With PET-OMat-S+D3(BJ) (machine-learned potential), we obtain for a neutral zinc vacancy (V_Zn) (site 3 of 6) in S4SeTeZn6 (P3m1) (36 atoms per supercell, pure elements as reference) a defect formation enthalpy ΔHf of 2.72 eV.